First-principles data

Al2SbF [P-6m2], on the lattice of Ga2SbF by LDA → density of states within about 0.2 eV of the Fermi level 0.544 states/eV per atom